At the r²SCAN level, Sn₄BN₃ (space group Pm3̄m) (remark: without LO-TO splitting) shows an ω_max(Γ) of 525 1/cm.
At the HSE level, ZnSn₂O₃ (space group P2₁/m) (remark: without LO-TO splitting) shows an ω_max(Γ) of 606 1/cm.